DFT results

Crystal	Case	Theory	Remark	Al 2p3/2 binding energy (referenced to the vacuum level of the adsorbate-free surface, calibrated to one measured line) [eV]
clean (0001)-oriented α-Al₂O₃ surface	surface Al atom (bonded to 3 O, and to I of the adsorbate; 0.3 Å above the adsorbate-free surface's top heavy atom) beside intact adsorbed SiH2I2, at a coverage of 0.73/nm²	PBEsol ΔSCF on r²SCAN+rVV10 geometries	its lab check passed, but had no case like this; its calibration, in a metal, may not carry over; at best metastable, as a reacted form is lower	78.69